Simulation summary

ordered In0.75Al0.25P in Pmm2, neutral vacant Al site (Va_Al), 32-site supercell, all Δμ = 0 relative to the elemental phases / PET-OMat-S+D3(BJ) (machine-learned potential) / defect formation enthalpy ΔHf: 4.83 eV
ordered Mg0.5Cd0.5, (110) thin film, thickness: approx. 8 Å / r2SCAN+D3(BJ) / workfunction: 3.89 eV
ordered Ga0.4Al0.6P (010) surface in Cm, slab thickness = 3.9 Å / DFT-PBEsol / ionization potential: 5.86 eV
VFe, (110) film, about 10 Å thick / DFT-PBE (remark: doubtful) / unit cell dimension a: 2.879 angstrom / b: 4.071 angstrom / mean NN distance: 2.434 angstrom / distance between the outermost atomic planes: 8.287 angstrom
MoSe2Te2W in Pmn2_1, atomically thin sheet, layer count 1 / DFT-PBE (remark: doubtful) / workfunction: 4.44 eV
ordered Si0.5Ge2.5N4 in R-3m / DFT-PBEsol / volumetric mass density: 6.180 g/cc / mean NN distance: 1.907 angstrom / unit cell dimension a: 5.764 angstrom / lattice constant c: 14.10 angstrom / mean Si–neighbor distance (4 nearest neighbors): 1.919 angstrom / mean Ge–neighbor distance (4 nearest neighbors): 1.944 angstrom
AsIn6P5 (010) surface in Cm, slab thickness = 12.5 Å / DFT-PBEsol / conduction band minimum below the vacuum level: 4.17 eV
strontium hafnate (SrHfO3) in Pnma, neutral vacant Sr site (Va_Sr), 40-atom supercell / DFT (r2SCAN) / average outward relaxation of the first-neighbor shell around the defect: 0.192 angstrom / greatest distance moved by any host atom: 0.356 angstrom
ordered Mg0.5Zn0.5Cl2 in P2/m / PBE+D3(BJ) / calculated largest energy gap near the Fermi level: 4.372 eV / calculated highest occupied to lowest unoccupied eigenvalue gap: 4.372 eV
NbSe4W in P-3m1, Bi replacing Nb (Bi_Nb), 16.7% Bi doping / GFN1-xTB (tight binding) / D(E) averaged from about 0.4 eV below to about 0.4 eV above EF: 0.502 states/eV per atom
TiIrO4, (100) film, about 10 Å thick ({110} on the underlying tetragonal axes) / DFT-PBEsol / calculated bandgap energy: 0.00 eV
MnTe3Zn2 in Cm, Cl replacing Te (Cl_Te) (next to 2 Mn and 2 Zn), substituted fraction x = 1/18 / DFT-PBE / unit cell dimension a: 7.618 angstrom / b: 13.23 angstrom / lattice constant c: 4.354 angstrom / mean distance between the dopant and its 4 nearest neighbours: 2.879 angstrom / relative change in volume per atom: 0.128 %